Simulation summary

Q: What does r2SCAN shifted to the HSE06 gap give for Ba5(BO3)3F (space group Pnma)?
A: The refractive index n (λ → ∞) is 1.73, the optical dielectric constant is 2.98, the index of refraction at 589 nm is 1.75, the long-wavelength birefringence is 0.017, the birefringence value (Δn) at λ = 589 nm is 0.018 and the ν<sub>d</sub> is 55.

Task: estimate the r2SCAN+rVV10 shifted to the HSE06 gap result for monoclinic C<sub>14</sub>H<sub>14</sub>CdN<sub>2</sub>O<sub>5</sub>S<sub>2</sub> (space group C2/c, No. 15).
Answer: refractive index n (λ → ∞) 1.79, optical dielectric constant 3.21, index of refraction at 589 nm 1.84, long-wavelength birefringence 0.324, birefringence value (Δn) at λ = 589 nm 0.386 and ν<sub>d</sub> 21

Q: What does r2SCAN+U shifted to the HSE06 gap give for AgCoO2 (space group P63/mmc)?
A: The refractive index n (λ → ∞) is 2.67, the optical dielectric constant is 7.14, the index of refraction at 589 nm is 2.86, the long-wavelength birefringence is 0.126, the birefringence value (Δn) at λ = 589 nm is 0.149 and the ν<sub>d</sub> is 11.

Task: estimate the r2SCAN shifted to the HSE06 gap result for trigonal Nb<sub>2</sub>YRb<sub>3</sub>O<sub>8</sub> (space group P-3m1, No. 164).
Answer: refractive index n (λ → ∞) 1.77, optical dielectric constant 3.15, index of refraction at 589 nm 1.80, long-wavelength birefringence 0.059, birefringence value (Δn) at λ = 589 nm 0.063 and ν<sub>d</sub> 41

Q: What does r2SCAN+U shifted to the HSE06 gap give for rhombohedral CrFeO<sub>3</sub> (space group R-3, No. 148)?
A: The refractive index n (λ → ∞) is 2.36, the optical dielectric constant is 5.58, the index of refraction at 589 nm is 2.52, the long-wavelength birefringence is 0.052, the birefringence value (Δn) at λ = 589 nm is 0.070 and the ν<sub>d</sub> is 8.8.

Task: estimate the r2SCAN+rVV10 shifted to the HSE06 gap result for triclinic C<sub>9</sub>H<sub>3</sub>F<sub>5</sub>O<sub>2</sub> (space group P-1, No. 2).
Answer: refractive index n (λ → ∞) 1.80, optical dielectric constant 3.23, index of refraction at 589 nm 1.89, long-wavelength birefringence 0.666, birefringence value (Δn) at λ = 589 nm 0.825 and optical absorption edge at 1 μm⁻¹ (direct transitions only) 3.64 eV

Task: estimate the r2SCAN+rVV10 shifted to the HSE06 gap result for tetragonal Mg<sub>2</sub>NaCsP<sub>2</sub> (space group P4mm, No. 99).
Answer: refractive index n (λ → ∞) 2.48, optical dielectric constant 6.14, index of refraction at 589 nm 2.86, long-wavelength birefringence 0.020, birefringence value (Δn) at λ = 589 nm 0.030 and optical absorption edge at 1 μm⁻¹ (direct transitions only) 1.93 eV

Q: What does r2SCAN+rVV10 shifted to the HSE06 gap give for CsLiZrBr6 (space group P-31c)?
A: The refractive index n (λ → ∞) is 1.81, the optical dielectric constant is 3.27, the index of refraction at 589 nm is 1.87, the long-wavelength birefringence is 0.003, the birefringence value (Δn) at λ = 589 nm is 0.008 and the ν<sub>d</sub> is 18.

Q: What does r2SCAN+rVV10 shifted to the HSE06 gap give for rhombohedral RaKCl<sub>3</sub> (space group R-3, No. 148)?
A: The refractive index n (λ → ∞) is 1.58, the optical dielectric constant is 2.51, the index of refraction at 589 nm is 1.60, the long-wavelength birefringence is 0.012, the birefringence value (Δn) at λ = 589 nm is 0.013 and the ν<sub>d</sub> is 47.

Task: estimate the r2SCAN+U shifted to the HSE06 gap result for tetragonal CrNiTl<sub>2</sub>F<sub>6</sub> (space group I4/mmm, No. 139).
Answer: refractive index n (λ → ∞) 1.86, optical dielectric constant 3.44, index of refraction at 589 nm 1.93, long-wavelength birefringence 0.071, birefringence value (Δn) at λ = 589 nm 0.140 and optical absorption edge at 1 μm⁻¹ (direct transitions only) 2.81 eV

Task: estimate the r2SCAN shifted to the HSE06 gap result for monoclinic Pb<sub>3</sub>P<sub>2</sub>O<sub>8</sub> (space group C2/c, No. 15).
Answer: refractive index n (λ → ∞) 1.94, optical dielectric constant 3.75, index of refraction at 589 nm 1.98, long-wavelength birefringence 0.033, birefringence value (Δn) at λ = 589 nm 0.037 and ν<sub>d</sub> 33
As measured, it has a refractive index of 1.97.

Task: estimate the r2SCAN+U shifted to the HSE06 gap result for trigonal VNb<sub>2</sub>Ba<sub>3</sub>O<sub>9</sub> (space group P-3m1, No. 164).
Answer: refractive index n (λ → ∞) 2.58, optical dielectric constant 6.66, index of refraction at 589 nm 4.44, long-wavelength birefringence 0.092, birefringence value (Δn) at λ = 589 nm 1.754 and optical absorption edge at 1 μm⁻¹ (direct transitions only) 1.81 eV

Q: What does r2SCAN+rVV10 shifted to the HSE06 gap give for tetragonal C<sub>2</sub>O<sub>5</sub>F<sub>2</sub> (space group P4<sub>1</sub>2<sub>1</sub>2, No. 92)?
A: The refractive index n (λ → ∞) is 1.51, the optical dielectric constant is 2.29, the index of refraction at 589 nm is 1.52, the long-wavelength birefringence is 0.018, the birefringence value (Δn) at λ = 589 nm is 0.018 and the ν<sub>d</sub> is 75.

Q: What does r2SCAN+rVV10 shifted to the HSE06 gap give for tetragonal TlLiSe<sub>2</sub> (space group I-42d, No. 122)?
A: The refractive index n (λ → ∞) is 2.66, the optical dielectric constant is 7.09, the index of refraction at 589 nm is 3.15, the long-wavelength birefringence is 0.018, the birefringence value (Δn) at λ = 589 nm is 0.047 and the optical absorption edge at 1 μm⁻¹ (direct transitions only) is 1.71 eV.

Q: What does r2SCAN shifted to the HSE06 gap give for cubic Re<sub>3</sub>Ba<sub>4</sub>NaO<sub>12</sub> (space group Im-3m, No. 229)?
A: The refractive index n (λ → ∞) is 3.33, the optical dielectric constant is 11.1, the index of refraction at 589 nm is 2.81, the optical absorption edge at 1 μm⁻¹ (direct transitions only) is 1.60 eV, the calculated onset energy in excess of the band gap E<sub>g</sub> is 0.03 eV and the optical absorption edge at 10 μm⁻¹ (direct transitions only) is 1.63 eV.

Q: What does r2SCAN+rVV10 shifted to the HSE06 gap give for trigonal PuYKCl<sub>6</sub> (space group P-31c, No. 163)?
A: The refractive index n (λ → ∞) is 1.87, the optical dielectric constant is 3.49, the index of refraction at 589 nm is 1.48, the long-wavelength birefringence is 0.230, the birefringence value (Δn) at λ = 589 nm is 0.155 and the optical absorption edge at 1 μm⁻¹ (direct transitions only) is 1.78 eV.

Task: estimate the r2SCAN+rVV10 shifted to the HSE06 gap result for monoclinic Tb<sub>2</sub>LaK<sub>3</sub>Se<sub>6</sub> (space group C2/m, No. 12).
Answer: refractive index n (λ → ∞) 2.27, optical dielectric constant 5.16, index of refraction at 589 nm 2.42, long-wavelength birefringence 0.128, birefringence value (Δn) at λ = 589 nm 0.175 and ν<sub>d</sub> 11

Task: estimate the r2SCAN+U+rVV10 shifted to the HSE06 gap result for triclinic VTlI<sub>4</sub> (space group P-1, No. 2).
Answer: refractive index n (λ → ∞) 2.64, optical dielectric constant 6.96, index of refraction at 589 nm 2.15, long-wavelength birefringence 0.748, birefringence value (Δn) at λ = 589 nm 0.591 and optical absorption edge at 1 μm⁻¹ (direct transitions only) 1.18 eV

Q: What does r2SCAN+rVV10 shifted to the HSE06 gap give for orthorhombic Na<sub>2</sub>PHS<sub>4</sub> (space group Pmn2<sub>1</sub>, No. 31)?
A: The refractive index n (λ → ∞) is 1.93, the optical dielectric constant is 3.73, the index of refraction at 589 nm is 1.99, the long-wavelength birefringence is 0.037, the birefringence value (Δn) at λ = 589 nm is 0.039 and the ν<sub>d</sub> is 21.

Task: estimate the r2SCAN+rVV10 shifted to the HSE06 gap result for monoclinic Sn<sub>3</sub>Na<sub>2</sub>Cl<sub>8</sub> (space group C2/m, No. 12).
Answer: refractive index n (λ → ∞) 1.98, optical dielectric constant 3.93, index of refraction at 589 nm 2.06, long-wavelength birefringence 0.013, birefringence value (Δn) at λ = 589 nm 0.012 and ν<sub>d</sub> 16

Q: What does r2SCAN shifted to the HSE06 gap give for KHgF4 (space group I4/mcm)?
A: The refractive index n (λ → ∞) is 1.67, the optical dielectric constant is 2.80, the index of refraction at 589 nm is 1.75, the long-wavelength birefringence is 0.091, the birefringence value (Δn) at λ = 589 nm is 0.135 and the optical absorption edge at 1 μm⁻¹ (direct transitions only) is 2.39 eV.

Task: estimate the r2SCAN shifted to the HSE06 gap result for PbZrO3 (space group P21/c).
Answer: refractive index n (λ → ∞) 2.27, optical dielectric constant 5.14, index of refraction at 589 nm 2.35, long-wavelength birefringence 0.091, birefringence value (Δn) at λ = 589 nm 0.102 and ν<sub>d</sub> 21
When PbZrO3 (Pbam) is measured, the refractive index is 2.2 (at 589 nm, greatest principal value) and the electronic permittivity is 4.8.

Q: What does r2SCAN shifted to the HSE06 gap give for orthorhombic CuTbSrSe<sub>3</sub> (space group Cmcm, No. 63)?
A: The refractive index n (λ → ∞) is 2.56, the optical dielectric constant is 6.57, the index of refraction at 589 nm is 2.78, the long-wavelength birefringence is 0.080, the birefringence value (Δn) at λ = 589 nm is 0.102 and the optical absorption edge at 1 μm⁻¹ (direct transitions only) is 2.55 eV.

Q: What does r2SCAN+U shifted to the HSE06 gap give for monoclinic V<sub>3</sub>SrCs<sub>2</sub>F<sub>12</sub> (space group C2/m, No. 12)?
A: The refractive index n (λ → ∞) is 1.93, the optical dielectric constant is 3.71, the index of refraction at 589 nm is 1.34, the long-wavelength birefringence is 0.792, the birefringence value (Δn) at λ = 589 nm is 0.526 and the optical absorption edge at 1 μm⁻¹ (direct transitions only) is 1.03 eV.

Task: estimate the r2SCAN+U shifted to the HSE06 gap result for triclinic Cr<sub>2</sub>Ti<sub>3</sub>SnP<sub>6</sub>O<sub>24</sub> (space group P1, No. 1).
Answer: refractive index n (λ → ∞) 1.82, optical dielectric constant 3.31, index of refraction at 589 nm 1.78, long-wavelength birefringence 0.175, birefringence value (Δn) at λ = 589 nm 0.128 and optical absorption edge at 1 μm⁻¹ (direct transitions only) 1.59 eV

Q: What does r2SCAN shifted to the HSE06 gap give for trigonal ZnLi<sub>2</sub>S<sub>2</sub> (space group P3m1, No. 156)?
A: The refractive index n (λ → ∞) is 2.17, the optical dielectric constant is 4.71, the index of refraction at 589 nm is 2.25, the long-wavelength birefringence is 0.012, the birefringence value (Δn) at λ = 589 nm is 0.012 and the ν<sub>d</sub> is 20.

Q: What does r2SCAN shifted to the HSE06 gap give for monoclinic AlZnBaF<sub>7</sub> (space group P2<sub>1</sub>/c, No. 14)?
A: The refractive index n (λ → ∞) is 1.48, the optical dielectric constant is 2.19, the index of refraction at 589 nm is 1.49, the long-wavelength birefringence is 0.013, the birefringence value (Δn) at λ = 589 nm is 0.013 and the ν<sub>d</sub> is 110.

Q: What does r2SCAN shifted to the HSE06 gap give for K2NiP2 (space group Cmcm)?
A: The refractive index n (λ → ∞) is 2.59, the optical dielectric constant is 6.70, the index of refraction at 589 nm is 3.30, the long-wavelength birefringence is 0.405, the birefringence value (Δn) at λ = 589 nm is 1.260 and the optical absorption edge at 1 μm⁻¹ (direct transitions only) is 2.12 eV.

Q: What does r2SCAN shifted to the HSE06 gap give for orthorhombic NbInB<sub>2</sub>O<sub>6</sub> (space group Pmn2<sub>1</sub>, No. 31)?
A: The refractive index n (λ → ∞) is 1.99, the optical dielectric constant is 3.96, the index of refraction at 589 nm is 2.07, the long-wavelength birefringence is 0.087, the birefringence value (Δn) at λ = 589 nm is 0.130 and the ν<sub>d</sub> is 16.

Task: estimate the r2SCAN shifted to the HSE06 gap result for monoclinic CuBiSr<sub>2</sub>O<sub>6</sub> (space group C2/m, No. 12).
Answer: refractive index n (λ → ∞) 2.30, optical dielectric constant 5.28, index of refraction at 589 nm 2.55, long-wavelength birefringence 0.370, birefringence value (Δn) at λ = 589 nm 0.579 and optical absorption edge at 1 μm⁻¹ (direct transitions only) 2.59 eV

Q: What does r2SCAN shifted to the HSE06 gap give for rhombohedral MnCu<sub>3</sub>Li<sub>3</sub>O<sub>8</sub> (space group R-3m, No. 166)?
A: The refractive index n (λ → ∞) is 2.49, the optical dielectric constant is 6.19, the index of refraction at 589 nm is 2.76, the long-wavelength birefringence is 0.337, the birefringence value (Δn) at λ = 589 nm is 0.440 and the optical absorption edge at 1 μm⁻¹ (direct transitions only) is 2.80 eV.

Q: What does r2SCAN shifted to the HSE06 gap give for cubic CrCs<sub>3</sub>H<sub>6</sub> (space group Fm-3m, No. 225)?
A: The refractive index n (λ → ∞) is 1.76, the optical dielectric constant is 3.09, the index of refraction at 589 nm is 1.80, the ν<sub>d</sub> is 29, the optical absorption edge at 1 μm⁻¹ (direct transitions only) is 4.71 eV and the calculated onset energy in excess of the band gap E<sub>g</sub> is 0.31 eV.